Computed values

Within DFT (PBEsol), the (101) surface plane of tetragonal Fe4MnHf5 (P4/mmm) (film thickness 12.2 Å) is found to have an electron work function of 3.91 eV.
tetragonal AlAu8 (I4/mmm) was studied in r²SCAN+SOC, where its atomic volume equals 17.0 Å³/atom.